Formula	System	Functional	Remark	Result
amorphous phase of In-Ga-Zn-O with 5:1:3 cation stoichiometry	O atom (bonded to 3 In and 1 Zn; 2.53 Å from the defect) at an O vacancy (charge 0; the missing O was bonded to 3 In and 1 Zn; nearest metals Zn at 1.7 Å, In at 2.0 Å, In at 2.2 Å, In at 2.8 Å and Zn at 3.0 Å)	LAK on r²SCAN geometries	such values missed their lab check; a learned potential made the glass; it may ionize in a larger cell	C_Q(¹⁷O) -2.52 MHz
amorphous InGaZnO4 of low density (5.24 g/cm³)	O atom (bonded to 3 In and 1 Zn; 3.51 Å from the defect) at an O vacancy with one H 3.9 Å away (charge -1; as H on metal; the missing O was bonded to 2 In and 1 Ga; the metals nearest to the vacant site are In at 1.6 Å, In at 2.0 Å, In at 2.9 Å, In at 3.5 Å and Ga at 3.5 Å)	HSE06 on r²SCAN geometries	such values missed their lab check; a learned potential made the glass; metals trap two of the electrons, and in HSE06 such forms are almost never as stable as charge +1	C_Q(¹⁷O) 2.10 MHz
In-Ga-O in the amorphous phase (In:Ga at. ratio 3:1)	O atom (bonded to 2 In and 1 Ga at 1.86 to 2.24 Å), defect-free, melt-quenched sample 5	r²SCAN with semicore states	such values missed their lab check; a learned potential made the glass; the sign means little, as η is near 1	C_Q(¹⁷O) -4.32 MHz
amorphous In-Ga oxide (In:Ga = 2:1)	O atom (bonded to 3 In and 1 Ga; 2.56 Å from the defect) at an O vacancy (charge 0; the missing O was bonded to 4 In; nearest metals In at 1.8 Å, In at 1.9 Å, In at 2.4 Å, In at 2.5 Å and Ga at 3.5 Å)	r²SCAN	such values missed their lab check; a learned potential made the glass	C_Q(¹⁷O) 2.47 MHz; electric field gradient asymmetry parameter 0.15
amorphous In-Ga-Zn oxide (In:Ga:Zn = 3:2:1)	O atom (bonded to 2 In and 1 Ga; 3.79 Å from the defect) at an O vacancy holding one H (charge -1; as H on metal; the missing O was bonded to 2 In, 1 Ga and 1 Zn; nearest metals Ga at 1.9 Å, Zn at 2.1 Å, In at 2.2 Å, In at 2.4 Å and In at 3.6 Å)	LAK on r²SCAN geometries	such values missed their lab check; a learned potential made the glass; it may ionize in a larger cell; metals trap two of the electrons, and in HSE06 such forms are almost never as stable as charge +1	C_Q(¹⁷O) 3.92 MHz
Ga-Zn-O in the amorphous phase (Ga:Zn at. ratio 5:1)	O atom (bonded to 3 Ga; 2.05 Å from the defect) at an O vacancy holding two H (charge 0; as two H on metals; the missing O was bonded to 3 Ga; nearest metals Ga at 1.7 Å, Ga at 1.9 Å, Ga at 2.1 Å, Zn at 2.9 Å and Ga at 3.0 Å)	LAK on r²SCAN geometries	such values missed their lab check; a learned potential made the glass	C_Q(¹⁷O) 5.26 MHz
Ga-Zn-O in the amorphous phase (Ga:Zn at. ratio 1:5)	O atom (bonded to 4 Zn; to 5 Zn without the defect; 1.88 Å from the defect) at interstitial H (charge -1; as a hydroxyl; nearest metals Zn at 2.5 Å, Zn at 2.6 Å, Zn at 2.7 Å, Zn at 2.8 Å and Zn at 2.9 Å)	HSE06 on r²SCAN geometries	such values missed their lab check; a learned potential made the glass; metals trap two of the electrons, and in HSE06 such forms are almost never as stable as charge +1; includes a lasting rearrangement of the glass	C_Q(¹⁷O) 3.99 MHz
Ga-Zn-O in the amorphous phase (Ga:Zn at. ratio 1:1)	O atom (bonded to 2 Ga and 1 Zn; 2.85 Å from the defect) at interstitial H (charge -1; as H on metal; nearest metals Zn at 1.7 Å, Zn at 1.7 Å, Zn at 3.2 Å, Ga at 3.3 Å and Ga at 3.3 Å)	r²SCAN	such values missed their lab check; a learned potential made the glass; usually not the lowest form at this charge	C_Q(¹⁷O) 5.75 MHz; electric field gradient asymmetry parameter 0.30
Ga-Zn-O in the amorphous phase (Ga:Zn at. ratio 2:1)	O atom (bonded to 3 Ga; 3.32 Å from the defect) at interstitial H (charge -1; as H on metal; nearest metals Ga at 1.5 Å, Ga at 3.3 Å, Zn at 3.3 Å, Ga at 3.3 Å and Ga at 3.4 Å)	r²SCAN	such values missed their lab check; a learned potential made the glass; usually not the lowest form at this charge; includes a lasting rearrangement of the glass	C_Q(¹⁷O) 5.06 MHz; electric field gradient asymmetry parameter 0.55
In-Zn-O in the amorphous phase (In:Zn at. ratio 5:1)	O atom (bonded to 3 In; to 4 In without the defect; 3.08 Å from the defect) at interstitial H (charge -1; as H on metal; nearest metals In at 1.8 Å, In at 2.3 Å, In at 2.4 Å, In at 3.6 Å and In at 3.7 Å)	r²SCAN	such values missed their lab check; a learned potential made the glass; usually not the lowest form at this charge; includes a lasting rearrangement of the glass	C_Q(¹⁷O) 4.03 MHz; electric field gradient asymmetry parameter 0.84
amorphous In-Ga oxide (In:Ga = 1:5)	O atom (bonded to 1 In and 2 Ga at 1.87 to 2.16 Å) (the higher in coupling of 2 such), defect-free, quenched sample 7	r²SCAN with semicore states	such values missed their lab check; a learned potential made the glass	C_Q(¹⁷O) 4.93 MHz
amorphous In-Zn oxide (In:Zn = 1:1)	O atom (bonded to 1 In and 2 Zn at 1.93 to 2.05 Å), defect-free, quenched sample 6	r²SCAN with semicore states	such values missed their lab check; a learned potential made the glass	C_Q(¹⁷O) -2.07 MHz
amorphous phase of In-Ga-Zn-O with 1:4:1 cation stoichiometry	O atom (bonded to 3 Ga at 1.87 to 1.92 Å), defect-free, melt-quenched sample 7	LAK on r²SCAN geometries	such values missed their lab check; a learned potential made the glass	C_Q(¹⁷O) 5.40 MHz
amorphous In-Ga oxide (In:Ga = 1:2)	O atom (bonded to 1 In and 2 Ga at 1.86 to 2.09 Å) (the lower in coupling of 2 such), defect-free, quenched sample 8	r²SCAN with semicore states	such values missed their lab check; a learned potential made the glass	C_Q(¹⁷O) 2.18 MHz
amorphous In-Zn oxide (In:Zn = 2:1)	O atom (bonded to 3 In at 2.07 to 2.11 Å), defect-free, quenched sample 4	LAK on r²SCAN geometries	such values missed their lab check; a learned potential made the glass	C_Q(¹⁷O) 4.75 MHz
amorphous In-Zn oxide (In:Zn = 1:5)	O atom (bonded to 4 Zn; 1.71 Å from the defect) at interstitial H (charge -1; as a hydroxyl; nearest metals Zn at 2.4 Å, Zn at 2.4 Å, Zn at 2.4 Å, Zn at 2.6 Å and Zn at 2.7 Å)	HSE06 on r²SCAN geometries	such values missed their lab check; a learned potential made the glass; metals trap two of the electrons, and in HSE06 such forms are almost never as stable as charge +1; includes a lasting rearrangement of the glass	C_Q(¹⁷O) 4.12 MHz